With LDA against the same structure relaxed again, we obtain for Mg2O4Pb (space group P4122) (compare: structure) a LDA energy above the lower-energy polymorph in the trial report of 20 meV/atom.